DFT results

## lanthanum yttrium oxide (space group P6/mmm, hexagonal), (10$\bar{1}$1) surface plane, slab thickness = 16.2 Å
HSE12 results
remark: doubtful: it includes the strain energy of another functional's geometry
E$_{surf}$: 0.8 J/m^2

## Cu$_{6}$Al (space group R$\bar{3}$m, rhombohedral), (0001) surface plane, slab thickness = 14.3 Å
PET-MAD-S 1.6 (machine-learned potential) results
E$_{surf}$: 1.6 J/m^2

## Ti$_{2}$InN (space group R3m, rhombohedral), (11$\bar{2}$0) surface plane, slab thickness = 7.6 Å
PET-MAD-S 1.6 (machine-learned potential) results
E$_{surf}$: 2.0 J/m^2

## K$_{2}$NiO$_{2}$ (space group I4/mmm, tetragonal), (110) surface plane, slab thickness = 5.5 Å
LDA+U results
E$_{surf}$: 0.3 J/m^2